Calculated properties

Task: estimate the r²SCAN result for InAuO (space group P-42m).
Answer: D(E) averaged from about 0.4 eV below to about 0.4 eV above EF 0.184 states/eV per atom